DFT results

We ran DFT (r2SCAN) on Ca3FeRuS8 (R3m) and found that its density of states N(E) averaged over approximately EF ± 0.4 eV is 0.351 states/eV per atom, its spin polarization around the Fermi energy is 13.91 % and its max. atomic spin moment ms is 3.044 μB.
We ran hybrid DFT (HSE06) on Ta3Co4Ge2Si2 (Immm) (at the lattice parameters of Zr3Co4Ge2Si2) and found that its density of states N(E) averaged over approximately EF ± 0.4 eV is 0.334 states/eV per atom.
We ran TM on HfZr5N6 (P-62m) and found that its density of states N(E) averaged over approximately EF ± 0.4 eV is 0.583 states/eV per atom.
We ran vdW-DF-cx on SrRh2SiGe (Cm) and found that its density of states N(E) averaged over approximately EF ± 0.4 eV is 0.354 states/eV per atom.
When Mn3Ni2IrSi6 (C2/m) is calculated with r2SCAN+rVV10, the density of states N(E) averaged over approximately EF ± 0.4 eV is 0.409 states/eV per atom.
When FeGa (Pm-3m) is calculated with rev-vdW-DF2, the density of states N(E) averaged over approximately EF ± 0.4 eV is 1.144 states/eV per atom, the spin polarization around the Fermi energy is -56.46 % and the max. atomic spin moment ms is 0.675 μB.
When In5AlN3As3 (P3m1) is calculated with r2SCAN+D3(BJ), the density of states N(E) averaged over approximately EF ± 0.4 eV is 0.145 states/eV per atom.
We ran mTASK on C4H9As7 (P21/m) and found that its density of states N(E) averaged over approximately EF ± 0.4 eV is 0.058 states/eV per atom.
When RhPdIn2 (P4/mmm) (ordering with P4/mmm symmetry, 33% of pairs unlike) is calculated with hybrid DFT (HSE06) (remark: doubtful), the density of states N(E) averaged over approximately EF ± 0.4 eV is 0.341 states/eV per atom.
When SrMg2Pt4Si4 (I-42m) (under 5 GPa) is calculated with DFT-LDA, the density of states N(E) averaged over approximately EF ± 0.4 eV is 0.279 states/eV per atom.
When Sc2Al3SiGe (P-1) ((001) biaxial strain, ε = +4.5%) is calculated with DFT (r2SCAN), the density of states N(E) averaged over approximately EF ± 0.4 eV is 0.313 states/eV per atom, the energy difference ΔE with respect to the unstrained lattice is 40.37 meV atom⁻¹ and the average in-plane normal stress (+ tensile, − compressive) is 7.392 GPa.
When NbMo2O8 (C2/m) is calculated with hybrid DFT (HSE06), the density of states N(E) averaged over approximately EF ± 0.4 eV is 0.166 states/eV per atom.
When Cd6SnS3Se4 (Cm) (+1% biaxial strain in the (001) plane) is calculated with BLYP, the density of states N(E) averaged over approximately EF ± 0.4 eV is 0.077 states/eV per atom.
When LaCu2BiO2Te2 (Cmm2) (P4mm order) is calculated with SOGGA, the density of states N(E) averaged over approximately EF ± 0.4 eV is 0.116 states/eV per atom.
We ran hybrid DFT (HSE06) on MnRu2As (P4/mmm) (↑↑↓) and found that its density of states N(E) averaged over approximately EF ± 0.4 eV is 0.405 states/eV per atom, its spin polarization around the Fermi energy is 17.13 % and its max. atomic spin moment ms is 3.977 μB.
When In5AlP3Sb3 (Amm2) (ε_[010] = +1.6%, uniaxial) is calculated with DFT (r2SCAN), the density of states N(E) averaged over approximately EF ± 0.4 eV is 0.344 states/eV per atom, the energy difference ΔE with respect to the unstrained lattice is 2.175 meV atom⁻¹ and the uniaxial stress (tension positive) is 1.717 GPa.
We ran DFT-LDA on PdNi8CuSn2 (P3m1) and found that its density of states N(E) averaged over approximately EF ± 0.4 eV is 1.244 states/eV per atom.
When Ag2InNiF8 (P2/m) is calculated with DFT-LDA, the density of states N(E) averaged over approximately EF ± 0.4 eV is 0.548 states/eV per atom, the spin polarization around the Fermi energy is -11.53 % and the max. atomic spin moment ms is 1.137 μB.
When W3MoSe4Te4 (Pm) (+3% (001) biaxial strain, out-of-plane dimension fixed) is calculated with r2SCAN+rVV10, the density of states N(E) averaged over approximately EF ± 0.4 eV is 0.276 states/eV per atom.
We ran DFT (PBEsol) on Mo16AgAu (C2/m) (ε_[100] = -0.8%, uniaxial) and found that its density of states N(E) averaged over approximately EF ± 0.4 eV is 0.861 states/eV per atom, its energy difference ΔE with respect to the unstrained lattice is 0.345 meV atom⁻¹ and its uniaxial stress (tension positive) is -0.830 GPa.
When Zr2Ni12Si7 (P-3) (-3.6% biaxial strain in the (11-20) plane) is calculated with rMS-RPBEl, the density of states N(E) averaged over approximately EF ± 0.4 eV is 0.474 states/eV per atom.
We ran OFR2 on Pt4ZrSTe9 (Cm) and found that its density of states N(E) averaged over approximately EF ± 0.4 eV is 0.274 states/eV per atom.
We ran DFT-LDA on Fe2BC3 (Fmm2) (at the lattice parameters of Ru2BC3) and found that its density of states N(E) averaged over approximately EF ± 0.4 eV is 0.796 states/eV per atom, its spin polarization around the Fermi energy is -57.21 % and its max. atomic spin moment ms is 2.239 μB.
We ran r2SCAN+rVV10 on Ni12AlP3 (P4/mmm) and found that its density of states N(E) averaged over approximately EF ± 0.4 eV is 0.727 states/eV per atom.